Calculated properties

| Formula | Symmetry | Case | Method | Remark | Surface energy [J m-2] |
|---|---|---|---|---|---|
| Pb2CsI5(100) | I4/mcm, #140 | - | r2SCAN+rVV10 | - | 0.24 |
| Pd5GaP | P4/mmm | (001) surface | DFT-r2SCAN | - | 1.42 |
| Sc4TiCo5 | P4/mmm | (105) surface | DFT-r2SCAN | - | 1.96 |
| monoclinic ScSr2SbO6(11-1) | - | - | DFT-r2SCAN | - | 1.33 |
| Zr2TiO6 | Pbcn | (211) surface | DFT-r2SCAN | - | 1.29 |
| TiIr | Cmmm | (111) surface | DFT-r2SCAN | - | 2.40 |
| Cd7ZrSb16(021) | C2, #5 | - | DFT-r2SCAN | - | 0.32 |
| Mn4Rh3Ga2 | P-1 | (001) surface | DFT-r2SCAN | - | 1.70 |
| CuRuHf4(103) | P4/mmm, #123 | - | DFT-r2SCAN | - | 1.98 |
| K3NbO8(001) | I-42m, #121 | - | DFT-r2SCAN | - | 0.37 |
| Fe3Si2(02-21) | R-3m, #166 | - | DFT-r2SCAN | - | 1.92 |
| wurtzite-stannite CdCu2SiSe4(230) | - | - | r2SCAN+rVV10 | perhaps lowered by a distortion | 0.44 |
| C4S2F12(11-1) | P2_1/c, #14 | - | r2SCAN+rVV10 | - | 0.12 |
| Sc15AuBi16S48(01-15) | R3, #146 | - | DFT-r2SCAN | may be polar | 0.54 |
| GaCdBO4(101) | I-4, #82 | - | DFT-r2SCAN | may be polar | 1.29 |
| Y3N2 | R-3m | (0001) surface | r2SCAN+rVV10 | - | 1.17 |